Relaxed structures from a DFT study of interstitial O in Ge4Se3S (P-1)

They can include metastable forms and reference structures, such as a clean host or a free molecule. Learned potentials proposed many of the starting structures, and made any amorphous part.

A periodic cell (Ge72OS18Se54, charge -2), relaxed in r2SCAN+rVV10:
145
Lattice="7.2487 8.5952 -10.8559 7.1351 8.7137 10.8612 10.3895 -8.62 10.8881" pbc="T T T"
Ge 10.236 9.579 -6.568
Ge 8.098 6.981 -6.544
O 9.796 7.792 -5.948
Ge 7.556 4.642 -4.137
Ge 9.931 7.657 -4.005
Se 10.082 5.04 -3.919
S 12.402 7.989 -3.859
Se 9.056 10.729 -3.803
Se 12.969 5.108 -1.657
Se 4.711 2.176 -1.621
Se 10.573 2.187 -1.646
Se 7.144 5.066 -1.603
Se 11.94 10.839 -1.595
Ge 12.794 7.659 -1.507
Ge 13.93 1.842 -1.437
Ge 2.187 1.857 -1.411
Ge 8.055 1.855 -1.435
Ge 10.45 4.754 -1.429
Ge 11.779 13.378 -1.405
Ge 4.636 4.71 -1.323
Ge 7.017 7.601 -1.305
Se 9.523 7.933 -1.183
Ge 9.44 10.447 -1.229
Ge 17.778 1.095 1.316
Ge 10.779 6.901 1.323
Ge 6.027 1.036 1.39
Ge 11.953 1.068 1.357
Ge 16.724 6.823 1.365
Ge 15.676 12.659 1.407
Ge 8.445 3.909 1.478
Ge 14.372 3.926 1.452
Ge 13.295 9.746 1.479
Se 9.452 0.675 1.611
Se 15.262 0.708 1.577
Se 11.844 3.602 1.644
Se 17.692 3.64 1.593
Se 14.21 6.471 1.629
Se 16.654 9.356 1.627
Se 3.554 0.604 1.722
Se 5.916 3.574 1.679
Se 8.299 6.448 1.732
Se 10.768 9.425 1.742
Se 13.158 12.291 1.665
Se 15.658 15.17 1.769
S 4.431 -2.451 3.652
S 10.053 -2.234 3.772
S 15.653 -2.14 3.811
Se 12.371 0.698 3.844
Se 18.075 0.857 3.809
S 8.92 3.526 3.822
S 14.823 3.546 3.806
S 7.848 9.343 3.836
S 13.753 9.354 3.827
Se 6.51 0.642 3.856
Se 11.258 6.493 3.874
Se 17.166 6.484 3.853
Se 16.149 12.254 3.868
Ge 6.712 -1.953 4.017
Ge 12.477 -1.861 4.072
Ge 9.014 1.089 4.11
Ge 14.908 1.103 4.08
Ge 11.307 3.943 4.129
Ge 17.221 3.921 4.097
Ge 5.254 3.996 4.148
Ge 13.776 6.915 4.122
Ge 16.15 9.712 4.121
Ge 12.646 12.865 4.136
Ge 7.884 6.918 4.204
Ge 10.225 9.755 4.211
Ge 6.179 -3.959 6.719
Ge 12.086 -3.976 6.74
Ge 8.65 -0.985 6.734
Ge 14.626 -1.017 6.74
Ge 5.088 1.817 6.723
Ge 10.992 1.8 6.715
Ge 19.365 4.681 6.723
Ge 7.562 4.78 6.737
Ge 13.456 4.77 6.713
Ge 9.899 7.581 6.734
Ge 15.78 7.574 6.725
Ge 18.236 10.55 6.727
Ge 12.365 10.559 6.736
Ge 16.925 1.739 6.755
Se 14.616 -3.569 7.049
Se 8.707 -3.543 7.003
S 11.044 -0.624 7.048
Se 7.628 2.232 6.992
Se 13.516 2.22 7.005
Se 12.422 8.004 7.008
Se 18.302 7.99 6.997
S 17.016 -0.662 7.144
S 15.835 5.146 7.057
S 21.736 5.113 7.099
S 9.949 5.156 7.052
S 14.747 10.916 7.055
S 20.627 10.924 7.057
Se 9.212 -6.42 9.219
Se 11.631 -3.52 9.222
Se 14.018 -0.66 9.217
Se 8.111 -0.637 9.218
Se 10.549 2.25 9.204
Se 16.446 2.232 9.236
Se 7.057 5.125 9.24
Se 12.922 5.122 9.199
Se 18.814 5.089 9.211
Se 9.464 8.03 9.237
Se 15.347 8.027 9.213
Se 21.221 8.014 9.223
Ge 11.483 -0.973 9.413
Ge 10.399 4.792 9.42
Ge 16.296 4.776 9.42
Ge 9.121 -3.882 9.503
Ge 8.036 1.891 9.493
Ge 13.932 1.869 9.499
Ge 18.71 7.632 9.491
Ge 6.957 7.657 9.532
Ge 12.836 7.654 9.509
Ge 15.367 -1.769 12.218
Ge 14.344 3.945 12.159
Ge 20.157 3.994 12.224
Ge 10.898 6.823 12.217
Ge 11.948 1.011 12.253
Ge 17.827 1.057 12.344
Ge 16.813 6.843 12.259
Ge 12.996 -4.63 12.35
Se 12.839 -2.07 12.405
Se 11.825 3.544 12.384
Se 14.296 6.488 12.39
Se 20.018 6.537 12.428
Ge 22.567 6.846 12.352
Se 15.293 0.757 12.499
Se 17.651 3.604 12.481
S 12.375 0.715 14.628
S 13.311 -4.758 14.676
Se 15.758 -2.066 14.742
Se 14.696 3.656 14.685
Se 20.525 3.674 14.746
Ge 12.46 -1.76 14.915
Ge 11.495 3.92 14.868
Ge 14.731 1.096 14.983
Ge 17.231 4.077 14.97
Ge 14.411 -1.053 17.593
Ge 16.882 1.935 17.595
Se 16.935 -0.617 17.909
S 19.263 2.31 17.955

A periodic cell (Ge72OS18Se54), relaxed in r2SCAN+rVV10:
145
Lattice="7.2487 8.5952 -10.8559 7.1351 8.7137 10.8612 10.3895 -8.62 10.8881" pbc="T T T"
Ge 8.078 7.095 -6.069
O 9.433 7.955 -5.017
Ge 7.516 4.609 -4.118
Ge 12.324 10.452 -4.111
Se 10.133 4.927 -3.741
Ge 10.306 7.3 -3.65
S 12.463 7.949 -3.729
Se 10.611 2.111 -1.589
Se 4.712 2.181 -1.622
Se 13.066 5.023 -1.568
Se 7.109 5.102 -1.617
Se 11.898 10.869 -1.613
Ge 6.868 7.619 -1.48
Se 9.449 7.994 -1.533
Ge 2.19 1.839 -1.4
Ge 8.059 1.843 -1.396
Ge 13.963 1.822 -1.39
Ge 9.39 10.603 -1.364
Ge 11.784 13.422 -1.395
Ge 4.592 4.709 -1.326
Ge 12.96 7.55 -1.267
Ge 10.582 4.597 -1.169
Ge 11.95 1.039 1.389
Ge 17.824 1.024 1.409
Ge 6.042 1.051 1.379
Ge 10.885 6.833 1.426
Ge 16.744 6.856 1.383
Ge 15.635 12.733 1.391
Ge 8.495 3.912 1.47
Ge 14.393 3.925 1.47
Ge 13.303 9.765 1.489
Se 3.54 0.722 1.625
Se 8.364 6.459 1.648
Se 9.442 0.676 1.658
Se 15.311 0.679 1.659
Se 5.972 3.595 1.659
Se 11.859 3.584 1.668
Se 17.725 3.595 1.658
Se 14.229 6.479 1.656
Se 10.776 9.371 1.662
Se 16.642 9.383 1.667
Se 13.12 12.302 1.671
Se 15.558 15.192 1.809
S 4.197 -2.243 3.762
S 10.016 -2.23 3.829
S 8.937 3.55 3.829
S 14.818 3.566 3.832
S 3.039 3.673 3.785
S 7.841 9.334 3.813
S 13.734 9.367 3.845
S 15.668 -2.163 3.911
Se 6.469 0.695 3.877
Se 12.367 0.698 3.88
Se 18.234 0.86 3.91
Se 5.386 6.517 3.854
Se 11.275 6.493 3.907
Se 17.146 6.512 3.877
Se 16.072 12.291 3.888
Ge 6.55 -1.872 4.105
Ge 12.44 -1.871 4.115
Ge 8.989 1.112 4.142
Ge 14.889 1.124 4.128
Ge 3.129 1.228 4.141
Ge 5.412 3.977 4.133
Ge 17.205 3.954 4.149
Ge 7.913 6.914 4.135
Ge 10.228 9.733 4.144
Ge 11.32 3.931 4.159
Ge 13.805 6.942 4.154
Ge 16.129 9.752 4.159
Ge 12.651 12.836 4.156
Ge 6.234 -4.001 6.749
Ge 8.69 -1.03 6.733
Ge 14.484 -1.032 6.691
Ge 10.977 1.799 6.749
Ge 16.857 1.867 6.738
Ge 7.567 4.78 6.747
Ge 12.349 10.54 6.74
Ge 12.072 -4.005 6.754
Ge 13.444 4.777 6.763
Ge 19.334 4.8 6.766
Ge 9.892 7.578 6.751
Ge 15.785 7.583 6.759
Ge 18.277 10.504 6.762
Se 8.749 -3.576 7.038
S 16.868 -0.599 7.04
Se 7.597 2.213 7.031
Se 13.495 2.221 7.037
Se 19.387 2.26 7.042
Se 12.421 7.995 7.033
Se 14.597 -3.577 7.051
S 11.055 -0.629 7.086
S 21.728 5.137 7.112
S 9.95 5.151 7.074
S 15.833 5.159 7.094
Se 18.314 7.974 7.051
S 14.748 10.927 7.084
S 20.655 10.888 7.094
Se 8.174 -0.665 9.242
Se 14.024 -0.662 9.216
Se 16.42 2.248 9.241
Se 10.527 2.251 9.237
Se 7.064 5.102 9.246
Se 12.919 5.127 9.248
Se 9.484 8.01 9.249
Se 9.233 -6.443 9.259
Se 11.65 -3.539 9.251
Se 18.803 5.109 9.256
Se 15.341 8.03 9.252
Se 21.235 7.997 9.274
Ge 11.502 -0.999 9.459
Ge 8.031 1.883 9.541
Ge 13.911 1.868 9.534
Ge 10.389 4.799 9.452
Ge 16.271 4.792 9.463
Ge 12.824 7.659 9.545
Ge 9.146 -3.913 9.551
Ge 6.989 7.629 9.592
Ge 18.729 7.641 9.568
Ge 15.359 -1.769 12.241
Ge 14.283 3.996 12.229
Ge 12.995 -4.658 12.31
Ge 11.916 1.093 12.302
Ge 17.791 1.079 12.338
Ge 20.134 3.996 12.251
Ge 16.737 6.841 12.329
Ge 10.757 6.88 12.257
Se 12.851 -2.11 12.498
Se 15.267 0.757 12.523
Se 11.769 3.631 12.473
Se 17.622 3.615 12.507
Se 14.207 6.526 12.49
Se 20.017 6.523 12.481
Ge 22.593 6.821 12.452
S 12.352 0.746 14.679
Se 14.674 3.66 14.74
Se 20.524 3.648 14.752
Ge 12.422 -1.68 14.995
Ge 14.731 1.112 15.016
Ge 11.359 4.074 14.951
Ge 17.208 4.069 15.005
Ge 14.434 -1.033 17.639
Ge 16.892 1.906 17.629
Se 16.951 -0.637 17.947
S 19.274 2.292 17.967

A periodic cell (Ge72OS18Se54, charge -1, atomic moments summing to 0.7 μB), relaxed in r2SCAN+rVV10:
145
Lattice="7.2487 8.5952 -10.8559 7.1351 8.7137 10.8612 10.3895 -8.62 10.8881" pbc="T T T"
Ge 8.019 6.989 -6.455
Ge 10.207 9.65 -6.454
O 9.691 7.871 -5.644
Ge 7.508 4.682 -4.113
Se 10.093 5.031 -3.878
Ge 10.134 7.52 -3.889
S 12.455 7.993 -3.828
Se 4.697 2.207 -1.601
Se 10.566 2.217 -1.634
Se 7.121 5.122 -1.596
Se 13.01 5.102 -1.624
Se 11.905 10.881 -1.608
Ge 2.173 1.889 -1.393
Ge 8.032 1.894 -1.418
Ge 13.936 1.867 -1.415
Ge 12.86 7.647 -1.425
Ge 6.916 7.66 -1.365
Ge 11.767 13.428 -1.406
Ge 4.61 4.741 -1.311
Ge 10.495 4.741 -1.345
Se 9.427 8.045 -1.347
Ge 9.393 10.574 -1.276
Ge 5.988 1.073 1.413
Ge 11.934 1.093 1.369
Ge 17.795 1.1 1.355
Ge 10.829 6.882 1.388
Ge 16.727 6.859 1.377
Ge 15.657 12.709 1.419
Ge 8.435 3.937 1.479
Ge 14.37 3.952 1.465
Ge 13.297 9.776 1.474
Se 9.431 0.705 1.632
Se 15.275 0.73 1.606
Se 17.695 3.644 1.621
Se 14.21 6.501 1.641
Se 16.651 9.39 1.637
Se 5.906 3.616 1.684
Se 11.835 3.629 1.65
Se 8.322 6.488 1.687
Se 10.769 9.421 1.696
Se 13.138 12.319 1.663
Se 3.525 0.66 1.784
Se 15.614 15.208 1.808
S 4.354 -2.364 3.682
S 10.033 -2.189 3.792
S 15.678 -2.129 3.836
S 8.917 3.574 3.827
S 14.81 3.582 3.82
S 7.838 9.379 3.827
S 13.737 9.378 3.826
Se 6.491 0.683 3.875
Se 12.353 0.731 3.858
Se 18.085 0.856 3.862
Se 11.262 6.525 3.886
Se 17.156 6.513 3.867
Se 16.125 12.294 3.884
Ge 6.658 -1.902 4.045
Ge 12.448 -1.828 4.093
Ge 8.993 1.136 4.124
Ge 14.883 1.139 4.099
Ge 11.302 3.965 4.137
Ge 17.206 3.957 4.115
Ge 13.79 6.948 4.133
Ge 16.134 9.751 4.126
Ge 12.649 12.861 4.139
Ge 5.276 4.024 4.156
Ge 7.889 6.954 4.168
Ge 10.221 9.775 4.173
Ge 6.203 -3.948 6.731
Ge 8.659 -0.965 6.723
Ge 14.575 -0.993 6.719
Ge 10.977 1.837 6.73
Ge 16.876 1.812 6.748
Ge 5.087 1.871 6.728
Ge 7.549 4.834 6.747
Ge 13.445 4.802 6.738
Ge 19.349 4.766 6.712
Ge 15.778 7.612 6.738
Ge 18.248 10.565 6.733
Ge 12.081 -3.952 6.754
Ge 9.884 7.627 6.759
Ge 12.34 10.591 6.754
Se 8.723 -3.517 7.015
Se 13.499 2.249 7.015
Se 7.608 2.276 7.006
Se 12.411 8.038 7.021
Se 18.3 8.019 7.024
Se 14.615 -3.542 7.055
S 11.039 -0.59 7.061
S 16.964 -0.608 7.113
Se 19.401 2.201 7.071
S 9.936 5.199 7.061
S 15.828 5.186 7.072
S 21.728 5.153 7.096
S 20.632 10.939 7.073
S 14.728 10.974 7.071
Se 9.213 -6.394 9.237
Se 11.632 -3.496 9.239
Se 8.123 -0.604 9.221
Se 14.011 -0.624 9.213
Se 10.524 2.289 9.217
Se 16.423 2.27 9.237
Se 18.801 5.139 9.211
Se 12.908 5.161 9.222
Se 21.227 8.041 9.238
Se 15.333 8.07 9.224
Se 7.045 5.168 9.251
Se 9.463 8.062 9.262
Ge 11.486 -0.951 9.427
Ge 10.383 4.835 9.432
Ge 16.281 4.816 9.436
Ge 9.125 -3.86 9.522
Ge 8.019 1.935 9.51
Ge 13.911 1.903 9.514
Ge 6.952 7.699 9.544
Ge 12.821 7.693 9.526
Ge 18.717 7.669 9.525
Ge 15.358 -1.73 12.229
Ge 14.318 4 12.186
Ge 20.144 4.029 12.236
Ge 10.841 6.891 12.237
Ge 11.939 1.064 12.272
Ge 17.804 1.104 12.343
Ge 16.775 6.876 12.279
Ge 12.995 -4.618 12.368
Se 12.836 -2.051 12.43
Se 11.804 3.6 12.408
Se 14.255 6.542 12.417
Ge 22.569 6.875 12.369
Se 15.273 0.802 12.508
Se 17.633 3.647 12.492
Se 20.018 6.565 12.452
S 12.366 0.751 14.645
S 13.328 -4.77 14.698
Se 15.761 -2.037 14.742
Se 14.682 3.687 14.704
Se 20.526 3.696 14.749
Ge 12.45 -1.711 14.933
Ge 11.456 3.992 14.89
Ge 14.728 1.131 15
Ge 17.214 4.114 14.983
Ge 14.411 -1.011 17.605
Ge 16.884 1.961 17.61
Se 16.932 -0.591 17.914
S 19.263 2.341 17.969

A periodic cell (Ge32OS8Se24, charge -2), relaxed in r2SCAN+rVV10 with forces of up to 0.15 eV/Å left:
65
Lattice="-11.7588 0.0165 -0.0215 3.5389 -2.9523 -10.8487 -3.7098 -11.5476 0.0072" pbc="T T T"
Ge -5.96 -13.369 -9.556
Ge -1.002 -7.75 -9.557
Ge -6.999 -7.562 -9.562
Ge -11.78 -13.433 -9.535
Ge -3.422 -10.669 -9.475
Se -8.456 -13.471 -9.396
Ge -9.265 -10.496 -9.389
Se -7.178 -5.087 -9.352
Ge 1.423 -4.902 -9.438
Se -2.529 -13.867 -9.334
Se -0.059 -10.904 -9.287
Se -3.509 -8.141 -9.318
Se -9.496 -7.89 -9.305
Se -1.144 -5.234 -9.346
Se -5.937 -10.878 -9.183
Ge -4.624 -4.584 -8.803
O -5.461 -3.848 -7.251
S -2.936 -11.041 -7.112
S -8.957 -10.607 -7.064
Se -6.429 -7.898 -7.059
S -10.047 -5.089 -7.114
Se -1.78 -2.364 -7.093
Se -0.648 -8.043 -7.03
Se -7.798 -2.044 -7.018
Ge -5.203 -1.951 -6.87
Ge 0.756 -1.926 -6.863
Ge -12.31 -10.614 -6.815
Ge -3.78 -7.951 -6.807
Ge -9.861 -7.445 -6.813
Ge -1.321 -4.96 -6.833
Ge -7.256 -4.567 -6.809
Ge -6.622 -10.408 -6.701
S -3.558 -5.671 -6.717
Ge -4.358 -9.778 -4.173
Ge -10.258 -9.723 -4.231
Ge -7.901 -6.912 -4.216
Ge 0.439 -4.029 -4.243
Ge -9.037 -1.157 -4.16
Ge -3.141 -1.191 -4.204
Ge -2.018 -7.016 -4.118
Ge -5.456 -3.979 -4.113
Se -10.225 -12.263 -3.869
Se -4.331 -12.313 -3.867
S -7.864 -9.331 -3.868
Se -11.249 -6.538 -3.864
S -1.967 -9.438 -3.792
Se -5.382 -6.513 -3.831
S -8.946 -3.588 -3.839
S -3.079 -3.594 -3.789
Se -10.756 -9.37 -1.711
Se -4.902 -9.383 -1.673
Se -8.346 -6.445 -1.683
Se -11.851 -3.61 -1.739
Se -6.009 -3.565 -1.652
Se -9.437 -0.725 -1.656
Se -3.615 -0.65 -1.703
Se -2.473 -6.481 -1.632
Ge -7.432 -9.676 -1.474
Ge -8.538 -3.912 -1.465
Ge -13.273 -9.74 -1.427
Ge -2.595 -3.95 -1.418
Ge -0.188 -1.118 -1.356
Ge -6.109 -1.015 -1.364
Ge -4.971 -6.862 -1.333
Ge -10.831 -6.845 -1.345

A periodic cell (Ge32OS8Se24, charge -2), relaxed in r2SCAN+rVV10 with forces of up to 0.14 eV/Å left:
65
Lattice="-11.7588 0.0165 -0.0215 3.5389 -2.9523 -10.8487 -3.7098 -11.5476 0.0072" pbc="T T T"
O -4.026 -12.354 -10.348
Ge -5.735 -13.168 -9.711
Ge -3.572 -10.622 -9.632
Ge -6.953 -7.706 -9.539
Ge -1.262 -7.612 -9.491
Ge -11.54 -13.612 -9.417
Ge -9.275 -10.694 -9.403
Ge -4.523 -4.663 -9.384
Se -9.455 -8.129 -9.265
Ge 1.455 -4.99 -9.311
Se -8.505 -13.691 -9.159
Se -0.045 -11.073 -9.223
Se -3.729 -7.723 -9.175
Se -7.05 -5.144 -9.235
Se -6.109 -10.707 -9.118
Se -1.11 -5.11 -9.148
Se 1.462 -2.544 -9.089
S -2.97 -11.065 -7.174
Se -1.665 -2.126 -7.128
S -8.968 -10.908 -7.007
Se -0.689 -8.071 -7.023
Se -6.58 -7.859 -7.018
S -9.915 -5.328 -6.985
S -4.116 -4.938 -6.989
Se -7.602 -2.286 -6.899
Ge -0.64 -10.627 -6.791
Ge -9.906 -7.743 -6.781
Ge -8.789 -13.353 -6.708
Ge -4.037 -7.38 -6.733
Ge -7.524 -4.862 -6.724
Ge -1.702 -4.613 -6.703
Ge 0.824 -1.856 -6.701
Ge -6.621 -10.389 -6.529
Ge -10.188 -9.797 -4.317
Ge -7.884 -6.983 -4.298
S -7.834 -9.371 -4.199
Ge -8.948 -1.203 -4.163
Ge -2.051 -6.904 -4.108
Ge -11.328 -3.986 -4.134
Ge -5.465 -3.943 -4.128
Ge -6.88 -12.615 -4.031
Ge -4.434 -9.683 -4.049
Se -10.144 -12.319 -3.788
Se -4.342 -12.225 -3.794
S -2.033 -9.306 -3.759
Se -11.288 -6.512 -3.811
Se -5.383 -6.501 -3.844
S -8.946 -3.612 -3.767
S -3.093 -3.511 -3.783
Se -10.699 -9.385 -1.717
Se -8.324 -6.554 -1.694
Se -11.881 -3.533 -1.654
Se -9.43 -0.679 -1.657
Se -4.903 -9.326 -1.558
Se -2.499 -6.418 -1.612
Se -5.974 -3.602 -1.614
Se -3.535 -0.691 -1.515
Ge -13.225 -9.695 -1.431
Ge -7.481 -9.617 -1.422
Ge -8.48 -4.007 -1.392
Ge -2.644 -3.874 -1.409
Ge -10.808 -6.894 -1.295
Ge -5 -6.794 -1.302
Ge -0.176 -1.029 -1.308
Ge -6.037 -1.051 -1.244

A periodic cell (Ge32OS8Se24, charge -2), relaxed in r2SCAN+rVV10 with forces of up to 0.12 eV/Å left:
65
Lattice="-11.7588 0.0165 -0.0215 3.5389 -2.9523 -10.8487 -3.7098 -11.5476 0.0072" pbc="T T T"
Ge -11.705 -13.469 -9.54
Ge -5.825 -13.454 -9.508
Ge -3.451 -10.512 -9.476
Ge -6.985 -7.793 -9.517
Ge -1.095 -7.514 -9.509
Ge -4.556 -4.812 -9.499
Ge -9.352 -10.613 -9.383
Ge 1.327 -4.684 -9.43
Se -8.337 -13.818 -9.271
Se -5.969 -10.896 -9.311
Se -3.611 -7.955 -9.314
Se -7.062 -5.285 -9.268
Se -1.223 -4.966 -9.292
Se -9.489 -8.071 -9.215
Se -2.432 -13.729 -9.136
Se -0.074 -10.999 -9.077
S -8.785 -11.039 -7.058
S -3.144 -10.736 -7.117
S -4.109 -5.173 -7.095
S -9.917 -5.095 -7.104
Se -7.358 -2.463 -7.146
Se -6.517 -8.081 -7.025
Se -0.767 -7.707 -7.048
Se -1.916 -2.147 -7.037
Ge -6.404 -10.635 -6.798
Ge -3.997 -7.591 -6.801
Ge -7.479 -4.895 -6.801
Ge -1.735 -4.682 -6.775
Ge -4.868 -1.94 -6.782
Ge -10.044 -7.478 -6.743
Ge -2.845 -13.139 -6.553
Ge -0.722 -10.593 -6.528
O -12.941 -12.33 -5.905
Ge -4.329 -9.771 -4.164
Ge -10.237 -9.73 -4.176
Ge -2.025 -7 -4.174
Ge -7.923 -6.932 -4.176
Ge -5.445 -3.971 -4.18
Ge 0.437 -3.959 -4.177
Ge -3.078 -1.168 -4.175
Ge -12.773 -12.603 -3.988
Se -10.182 -12.264 -3.921
Se -11.286 -6.505 -3.868
S -8.939 -3.584 -3.895
Se -4.249 -12.292 -3.812
S -1.95 -9.424 -3.774
S -7.848 -9.338 -3.805
Se -5.405 -6.512 -3.848
S -3.059 -3.581 -3.808
Se -10.762 -9.37 -1.661
Se -4.86 -9.374 -1.662
Se -8.377 -6.453 -1.668
Se -2.473 -6.478 -1.652
Se -11.839 -3.584 -1.671
Se -5.99 -3.559 -1.697
Se -3.546 -0.694 -1.672
Ge -8.524 -3.894 -1.534
Ge -7.383 -9.712 -1.436
Ge -2.591 -3.945 -1.437
Ge -6.078 -1.032 -1.422
Ge -13.281 -9.692 -1.338
Ge -4.962 -6.852 -1.336
Ge -10.865 -6.845 -1.348
Ge -0.159 -1.063 -1.235
Se -9.466 -0.642 -1.218

A periodic cell (Ge32OS8Se24), relaxed in r2SCAN+rVV10 with forces of up to 0.30 eV/Å left:
65
Lattice="-11.7588 0.0165 -0.0215 3.5389 -2.9523 -10.8487 -3.7098 -11.5476 0.0072" pbc="T T T"
Ge -6.002 -13.31 -9.757
Ge -3.539 -10.437 -9.637
Ge -6.956 -7.609 -9.561
Ge -4.575 -4.685 -9.565
Ge -11.618 -13.423 -9.503
Ge -1.075 -7.685 -9.525
Ge -9.283 -10.563 -9.43
Ge 1.402 -4.934 -9.384
Se -2.407 -13.869 -9.315
Se -8.426 -13.723 -9.166
Se -0.057 -10.942 -9.204
Se -6.023 -10.819 -9.239
Se -9.444 -8.029 -9.225
Se -3.586 -7.969 -9.214
Se -1.118 -5.175 -9.186
Se -7.058 -5.084 -9.187
Ge -3.212 -13.132 -7.2
S -3.004 -10.887 -7.146
S -4.034 -5.094 -7.108
Se -1.789 -2.19 -7.095
S -8.851 -10.862 -7.027
Se -0.641 -8.043 -7.005
Se -6.534 -7.932 -7.027
S -9.928 -5.215 -7.043
Se -7.545 -2.221 -6.973
Ge -12.318 -10.545 -6.744
Ge -6.469 -10.459 -6.682
Ge -9.853 -7.618 -6.703
Ge -4.021 -7.477 -6.685
Ge -7.541 -4.801 -6.674
Ge -1.675 -4.772 -6.709
Ge -8.769 -13.262 -6.58
O 1.337 -2.334 -5.879
Ge -9.152 -1.424 -4.748
Ge 0.391 -4.045 -4.169
Ge -6.819 -12.634 -4.064
Ge -10.167 -9.845 -4.13
Ge -4.332 -9.75 -4.064
Ge -2.009 -6.997 -4.098
Ge -7.903 -6.917 -4.117
Ge -5.436 -3.908 -4.103
Se -10.034 -12.314 -3.904
S -8.969 -3.702 -3.863
Se -4.276 -12.255 -3.751
S -7.794 -9.323 -3.806
Se -11.265 -6.603 -3.823
Se -5.39 -6.468 -3.846
S -3.064 -3.515 -3.778
S -1.958 -9.381 -3.736
Se -10.722 -9.416 -1.601
Se -4.859 -9.322 -1.592
Se -8.352 -6.451 -1.612
Se -2.471 -6.448 -1.615
Se -11.832 -3.585 -1.629
Se -5.99 -3.561 -1.636
Se -9.388 -0.733 -1.647
Se -3.492 -0.674 -1.578
Ge -8.531 -3.867 -1.499
Ge -13.246 -9.818 -1.378
Ge -7.375 -9.687 -1.45
Ge -2.578 -3.909 -1.414
Ge -6.03 -1.02 -1.44
Ge -10.848 -6.875 -1.333
Ge -4.96 -6.796 -1.349
Ge -0.073 -1.072 -1.26

A periodic cell (Ge32OS8Se24), relaxed in HSE06 with forces of up to 0.16 eV/Å left:
65
Lattice="-11.7588 0.0165 -0.0215 3.5389 -2.9523 -10.8487 -3.7098 -11.5476 0.0072" pbc="T T T"
Ge -6.98 -7.505 -9.587
Ge -4.594 -4.786 -9.554
Ge -11.739 -13.467 -9.541
Ge -5.899 -13.448 -9.548
Ge -3.441 -10.621 -9.461
Ge -9.323 -10.472 -9.503
Ge -1.089 -7.678 -9.52
Se -8.381 -13.791 -9.27
Se -2.485 -13.824 -9.268
Se -5.956 -10.92 -9.261
Se -0.08 -10.912 -9.277
Se -3.584 -8.091 -9.315
Se -9.485 -7.927 -9.302
Se -1.192 -5.151 -9.33
Ge 1.355 -4.834 -9.344
Se -7.044 -5.058 -9.184
S -8.895 -10.782 -7.155
S -4.022 -5.219 -7.216
S -2.991 -10.953 -7.1
Se -6.532 -7.95 -7.092
Se -1.723 -2.268 -7.073
Se -0.714 -7.994 -7.033
S -10.203 -5.071 -7.04
Se -7.609 -2.041 -7.041
Ge -1.647 -4.834 -6.857
Ge -2.927 -13.378 -6.795
Ge -6.52 -10.461 -6.798
Ge -0.616 -10.536 -6.779
Ge -4.003 -7.58 -6.844
Ge -9.966 -7.388 -6.773
Ge -8.802 -13.205 -6.746
Ge -7.364 -4.408 -6.11
O -5.987 -3.587 -5.087
Ge 0.414 -4.039 -4.292
Ge -12.722 -12.645 -4.23
Ge -4.324 -9.826 -4.179
Ge -10.275 -9.692 -4.178
Ge -1.997 -7.021 -4.226
Ge -7.96 -6.943 -4.183
Ge -3.114 -1.156 -4.191
Se -10.207 -12.212 -3.882
Se -11.242 -6.549 -3.896
S -8.98 -3.551 -3.915
Se -4.314 -12.343 -3.809
S -1.949 -9.414 -3.815
S -7.874 -9.318 -3.831
Se -5.349 -6.613 -3.778
Ge -5.158 -4.248 -3.717
S -3.009 -3.61 -3.732
Se -10.764 -9.356 -1.676
Se -4.856 -9.446 -1.673
Se -2.395 -6.556 -1.658
Se -8.372 -6.438 -1.689
Se -11.763 -3.653 -1.746
Se -9.419 -0.717 -1.72
Se -3.582 -0.658 -1.704
Se -6.03 -3.539 -1.618
Ge -7.395 -9.687 -1.453
Ge -8.598 -3.93 -1.518
Ge -13.275 -9.733 -1.445
Ge -10.868 -6.829 -1.358
Ge -6.075 -0.934 -1.399
Ge -0.123 -1.159 -1.274
Ge -4.854 -6.975 -1.184
Ge -2.442 -4.068 -1.216

A periodic cell (Ge32OS8Se24, charge -1, net moment 1 μB), relaxed in HSE06 with forces of up to 0.11 eV/Å left:
65
Lattice="-11.7588 0.0165 -0.0215 3.5389 -2.9523 -10.8487 -3.7098 -11.5476 0.0072" pbc="T T T"
Ge -11.777 -13.386 -9.576
Ge -1.076 -7.697 -9.563
Ge -5.936 -13.45 -9.477
Ge -6.976 -7.522 -9.51
Ge -4.495 -4.811 -9.501
Ge -3.472 -10.676 -9.439
Ge -9.313 -10.442 -9.383
Ge 1.39 -4.822 -9.406
Se -2.514 -13.809 -9.282
Se -0.099 -10.859 -9.275
Se -3.568 -8.152 -9.294
Se -9.492 -7.884 -9.304
Se -1.138 -5.164 -9.324
Se -6.004 -10.922 -9.204
Se -8.379 -13.879 -9.09
Se -6.978 -5.038 -9.103
S -3.854 -5.344 -7.218
S -2.979 -10.981 -7.086
S -8.985 -10.644 -7.07
Se -0.686 -8.001 -7.05
S -10.149 -5.07 -7.096
Se -7.753 -2.066 -7.07
Se -6.495 -7.937 -7.045
Se -1.7 -2.304 -7.031
Ge -0.596 -10.551 -6.789
Ge -3.928 -7.674 -6.825
Ge -9.932 -7.421 -6.807
Ge -1.521 -4.875 -6.839
Ge 0.803 -1.855 -6.789
Ge -6.647 -10.459 -6.743
Ge -7.425 -4.538 -6.488
Ge -5.255 -1.888 -6.481
O -5.763 -3.664 -5.668
Ge -10.246 -9.761 -4.197
Ge -4.354 -9.753 -4.166
Ge -1.997 -6.985 -4.199
Ge -7.949 -6.932 -4.194
Ge -11.273 -4.006 -4.245
Ge -8.988 -1.176 -4.197
Ge -3.115 -1.127 -4.167
Se -11.239 -6.538 -3.86
Se -5.372 -6.54 -3.902
Ge -5.32 -4.048 -3.928
Se -10.187 -12.312 -3.816
Se -4.314 -12.285 -3.832
S -1.976 -9.377 -3.795
S -7.873 -9.337 -3.821
S -8.897 -3.58 -3.819
S -3.007 -3.569 -3.831
Se -10.763 -9.376 -1.681
Se -4.903 -9.354 -1.675
Se -8.337 -6.455 -1.672
Se -2.454 -6.48 -1.69
Se -11.823 -3.601 -1.731
Se -9.425 -0.703 -1.69
Se -3.57 -0.671 -1.661
Ge -13.274 -9.718 -1.44
Ge -7.427 -9.687 -1.439
Ge -4.949 -6.839 -1.365
Ge -2.565 -3.957 -1.426
Ge -8.547 -3.921 -1.405
Se -6.045 -3.522 -1.412
Ge -10.828 -6.85 -1.337
Ge -0.158 -1.102 -1.338
Ge -6.068 -0.993 -1.277
